Crystal; System; Functional; Remark; Energy barrier for permeation from the gas phase to the highest saddle point on the most favourable path through the glass [eV]; Overall diffusion barrier along the optimal minimum-energy path (MEP) through the glass, referenced to the lowest-energy site [eV]
amorphous phase of SiO2; one HCl molecule, diffusion bottleneck of a single cell, in an Si9O9 ring, centered 2.05 Å from the closest atom of the guest-free glass, closest contact d(H–O) = 1.70 Å; PBE0-D3(BJ) on r²SCAN+rVV10 geometries; "not checked against measurements; a learned potential made the glass"; 1.25; 1.71